DFT results

r²SCAN+U predicts that triclinic Ag3Ni2F7 in P-1 has a heat of formation of -1.7 eV per atom.